Simulation summary

Q: What does r2SCAN meta-GGA give for an O atom (bonded to 1 In, 1 Ga and 2 Zn; 2.76 Å from the defect) at an O vacancy holding one H (charge -1; as H on metal; the missing O was bonded to 2 In, 1 Ga and 1 Zn; nearest metals In at 2.0 Å, In at 2.2 Å, Zn at 2.5 Å, Ga at 3.0 Å and Zn at 3.1 Å) in amorphous indium gallium zinc oxide with an atomic ratio of In:Ga:Zn = 2:1:3 (remark: such values missed their lab check; a learned potential made the glass; metals trap two of the electrons, and in HSE06 such forms are almost never as stable as charge +1; the sign means little, as η is near 1)?
A: The oxygen-17 quadrupolar coupling C_Q is 2.10 MHz and the quadrupolar asymmetry parameter η_Q is 0.99.

Task: estimate the HSE06 on r2SCAN geometries result for an O atom (bonded to 3 Ga; 3.22 Å from the defect) at interstitial H (charge -1; as a hydroxyl; nearest metals Zn at 2.4 Å, Ga at 2.5 Å, Ga at 2.6 Å, Zn at 2.7 Å and Ga at 3.0 Å) in amorphous oxide of Ga and Zn in the atomic ratio 1:1 (remark: such values missed their lab check; a learned potential made the glass; metals trap two of the electrons; includes a lasting rearrangement of the glass).
Answer: oxygen-17 quadrupolar coupling C_Q 4.62 MHz